Calculated properties

rev-vdW-DF2 gives ZrNI (R-3m) (-1% biaxial strain in the (0001) plane) a CBM effective mass of 0.87 m_e.

PBE predicts that Pb2TiHfO6 (Amm2) (at 6 GPa) (remark: doubtful) has a CBM effective mass of 0.93 m_e.

r2SCAN+D4 predicts that cristobalite-like boron phosphate (uniaxial strain ∥ [100]: +0.5%) has a CBM effective mass of 0.56 m_e.

PBEsol predicts that SnSiO4 (F-43m) (at 0.5 GPa) has a CBM effective mass of 0.48 m_e.

PBEsol predicts that Mg3Zn4S3Se4 (Imm2) (-1.5% equibiaxial strain in (001)) has a CBM effective mass of 0.16 m_e.

r2SCAN+D3(BJ) gives GeSi3O8 (C2/m) (+3% equibiaxial strain in (100)) a CBM effective mass of 0.39 m_e.

PBE predicts that Mo4SeTe7 (P3m1) (+0.5% equibiaxial strain in (0001)) (remark: doubtful) has a CBM effective mass of 0.81 m_e.

r2SCAN+D3(BJ) predicts that beta-Hg2MoO4 (P21/c) (+2.4% uniaxial strain along [001]) (remark: doubtful) has a CBM effective mass of 1.27 m_e.

GLLB-SC predicts that Sr2SnTiO6 (Fm-3m) (remark: doubtful) has a CBM effective mass of 3.27 m_e.

PBEsol predicts that Mg2LaTaO6 (R-3) (+1% equibiaxial strain in (0001)) has a CBM effective mass of 0.90 m_e.

LDA predicts that Ge3Cl8 (P21/c) (+1.6% uniaxial deformation along [010], cell otherwise fixed) (remark: doubtful) has a CBM effective mass of 1.46 m_e.

rev-vdW-DF2 predicts that PbSn3O4 (Cm) (at 2 GPa) has a CBM effective mass of 0.26 m_e.